First-principles data

bare Mo(110) surface, reaction Si(nPr)(OMe)3 → SiC5H13O2* + CH2O* + H* (in which further bonds part too; Si(nPr)(OMe)3 = trimethoxy(propyl)silane), 1.12 nm² cell, gas at 10 Pa by transition-state theory on optB88-vdW//r2SCAN+rVV10 (remark: r2SCAN+rVV10 missed its lab check on sticking probabilities; other bonds change too; the adsorbed molecule has a nearly broken bond; with estimated vibrations) -> log10 of the net rate per site in s⁻¹ at 150 °C, ignoring competing reactions 4.3, log10 of the net rate per site in s⁻¹ at 250 °C, ignoring competing reactions 4.3, log10 of the net rate per site in s⁻¹ at 350 °C, ignoring competing reactions 4.2, log10 of the net rate per site in s⁻¹ at 450 °C, ignoring competing reactions 4.2
the gas-phase reaction Al(iPr-amd)I2 → AlHI2 + CH3CH(CH3)NC(CH3)NC(CH3)CH3, iPr-amd: N,N'-diisopropylacetamidinate by r2SCAN+rVV10//PBE0-D3(BJ) (remark: the same calculation in ωB97M-V missed its lab check on main-group barriers; the saddle lies below the separated products; a bond opens before this saddle, over an unknown barrier) -> activation enthalpy ΔH‡ at 298 K, one step 172.9 kJ/mol
InGaZnO4 (P2/m), Al on Zn's site next to a vacancy of Zn, Ga and Zn ordered in rows, charge 0, spin 1/2, about C1 symmetry, nucleus: Al with 5 O at 1.81 to 1.98 Å, part of the defect, 4.08 Å from the atom with the most spin by PBEsol on HSE06 geometries (remark: this charge is never the stable one; the isotropic part lacks core polarization) -> isotropic component of the aluminum-27 hyperfine interaction -0.28 MHz, ²⁷Al dipolar hyperfine coupling b (A∥ = a_iso + 2b) 0.19 MHz
AlCl4 adsorbed on Al/Ni-terminated NiAl(110) by optB88-vdW//rev-vdW-DF2 (remark: the same calculation in rev-vdW-DF2 missed its lab check) -> E_f [reference phases: Al(s), HCl(g), H2(g)] -5.80 eV
bare W(110) surface, reaction MoCl5 → MoCl4* + Cl* at a full inhibitor layer of butyl(dimethylamino)dimethylsilane (bound by SiMe2(nBu)(NMe2) → SiC8H20N* + ½ H2; 2.0 per nm²), less one molecule per cell,, 1.48 nm² cell, gas at 10 Pa by transition-state theory on rev-vdW-DF2//r2SCAN+rVV10 (remark: not checked against measurements; from a constrained structure, not a true saddle; its electronic state is in doubt; with estimated vibrations) -> Ea(from adsorbed state, 400 °C) in the Arrhenius rate law 0.43 eV, log k (base 10, k in s⁻¹) for the surface reaction from the adsorbed state at 400 °C 10.0, base-10 logarithm of the per-site forward rate in s⁻¹ at 400 °C, assuming no reverse reaction 4.1
zinc-blende InP (No. 216), Ni-for-In substitution by r2SCAN+rVV10 -> Bader charge on Ni for defect charge state q = 0 0.47 e, Bader charge on Ni for defect charge state q = -1 0.47 e
interstitial O in amorphous In-Zn oxide (In:Zn = 2:1), charge -2, as an oxide ion, with O bonded to In at 2.11 Å, In at 2.14 Å, In at 2.17 Å, In at 2.27 Å by DFT (r2SCAN) (remark: a learned potential made the glass) -> highest harmonic vibrational frequency of the defect atoms (host fixed) 562 cm⁻¹, AIM charge q(O) of that atom -1.29 e
the aqueous cleavage of the Si-O bond of Si(NHSiH3)(OSiH3)(OH)-OSiH3 (a cluster model of silicon oxynitride) by F⁻, 3 further explicit waters, etchant at 1 mol/L, associative path by B3LYP-D4/C-PCM (remark: this method missed its lab check) -> free-energy increase ΔG at 25 °C between the two states identified by ωB97M-V as setting the barrier 79.0 kJ/mol
reaction TeHF(g) + e⁻ → TeH⁻(g) + F(g) by PBE0-D3(BJ)//ωB97X-D3(BJ) (remark: not checked against measurements) -> thermodynamic threshold (T = 0 K) 1.29 eV
RuCp2 adsorbed on amorphous SiO2 with 4.1 F per nm², coverage 0.69 per nm², intact by r2SCAN+rVV10 (remark: not checked against measurements; one small patch, and a learned potential made the glass; the surface is metastable, as it has a lower form) -> Ead (negative values indicate attraction to the surface) -0.60 eV
an isolated pair of neutral Tc and Ba atoms, lowest electronic state found, spin-unrestricted by scalar-relativistic r2SCAN -> 2M_S at R = 0.8 Å 1, 2M_S at R = 0.9 Å 1, 2M_S at R = 1 Å 1, 2M_S at R = 1.1 Å 1, 2M_S at R = 1.2 Å 1, 2M_S at R = 1.3 Å 1
aqueous cleavage of the Si-N bond of SiH-NH at a corner of the cage Si4(NH)6, whose other corners bear H (a cluster model of silicon nitride) by water, 3 further explicit waters, in pure water, associative path by r2SCAN-D4/SMD//B3LYP-D4 (remark: this method missed its lab check; the change with temperature is unreliable; ωB97M-V's Si-N barriers are far below those from measured etch rates) -> log10 of the per-bond transition state theory rate in s⁻¹ at 80 °C in pure H2O 1.1, log10 of the per-bond transition state theory rate in s⁻¹ at 160 °C in pure H2O 1.8
tetragonal ZrO2 (P42/nmc), clamped to the polar phase's (111) plane at -1% biaxial strain, in its own lowest orientation by r2SCAN+rVV10 -> effective coordination of Zr atoms 6.7, average bond length of Zr 2.153 Å, effective coordination of O atoms 3.3, average bond length of O 2.153 Å
H-passivated Si(100)-2×1 with each dimer atom bonded to one H, tricarbonyl(trimethylenemethane)ruthenium adsorbed on a full inhibitor layer of butylphosphonic acid (bound by BuPO3H2 + H* → PC4H10O3* + H2; 5.1 per nm²), 1.18 nm² cell by HSE06-D3(BJ)//r2SCAN+rVV10 (remark: not checked against measurements) -> molecular adsorption energy (negative if bound) -0.43 eV
the aqueous equilibrium [Al(NH2OH)(H2O)5]³⁺ ⇌ [Al(NH2OH)(OH)(H2O)4]²⁺ + H⁺, ligand, in any protonation state: hydroxylamine by PBE0-D3(BJ)/SMD//B3LYP-D4 with 12 explicit outer waters (remark: the same calculation in ωB97M-V/SMD missed its lab check; the method's mean absolute error on like measurements is 2.2 log units) -> acid dissociation constant (pKa) at 25 °C 4.7
GaAs (No. 216), B solute atom at an Ga lattice site, coherent TB on (111),, a rotation twin, charge 0, relative to its site in the bulk by HSE06 on r2SCAN geometries (VASP) (remark: not checked against measurements) -> site energy E_site in hexagonal (ABA) stacking at a distance of 1.2 Å from the central plane of the fault in the anion-face direction 0.043 eV, site energy ΔE in a cubic stacking environment, 2.0 Å from the centre of the planar defect towards the cation-terminated face -0.011 eV